First-principles data

rev-vdW-DF2 run on Rh5InAl4 in P4/mmm, Tl substituting for Al (site 1 of 2), 1 in 16 finished: density of states within about 0.4 eV of the Fermi level = 0.282 states/eV per atom
HSE06 run on CaPt3PdB in P6/mmm finished: density of states within about 0.4 eV of the Fermi level = 0.322 states/eV per atom
optB88-vdW run on orthorhombic Y₈ON₅ in Cmmm, #65 finished: density of states within about 0.4 eV of the Fermi level = 0.414 states/eV per atom
r2SCAN run on tetragonal GaPdRhTi in I4̄m2, #119 (remark: doubtful: the average over energy may be far from the value at the Fermi level itself, and can even change the other way) finished: density of states within about 0.4 eV of the Fermi level = 0.505 states/eV per atom
r²SCAN+SOC run on cubic CuAgYMg in F4̄3m, #216, neutral magnesium vacancy (VMg), 32-atom supercell finished: density of states within about 0.4 eV of the Fermi level = 0.627 states/eV per atom
HSE06 run on tetragonal Mo₈W in I4/mmm, #139, neutral antisite tungsten on the molybdenum sublattice (WMo) (next to 6 Mo and 2 W), 27-atom supercell finished: density of states within about 0.4 eV of the Fermi level = 0.468 states/eV per atom
r2SCAN run on orthorhombic MnV₁₅ in Cmmm, #65 finished: density of states within about 0.4 eV of the Fermi level = 1.439 states/eV per atom
r2SCAN run on trigonal Zr₃HfP₄ in P3m1, #156, neutral phosphorus vacancy (VP) (site 2 of 4), 32-atom supercell finished: density of states within about 0.4 eV of the Fermi level = 0.351 states/eV per atom
HSE06+D3(BJ) run on monoclinic Pt₄S₅Te₃ in Pm, #6 finished: density of states within about 0.4 eV of the Fermi level = 0.137 states/eV per atom
HSE12s run on orthorhombic PbO₂ in Pnma, #62, cadmium substituting for lead (CdPb), 6.25% Cd substitution finished: density of states within about 0.4 eV of the Fermi level = 0.141 states/eV per atom
WC run on AuCu2Sn3 in P63/mmc finished: density of states within about 0.4 eV of the Fermi level = 0.316 states/eV per atom
SCAN+rVV10 run on monoclinic Sn₃Ge₇C₂ in Cm, #8 finished: density of states within about 0.4 eV of the Fermi level = 0.162 states/eV per atom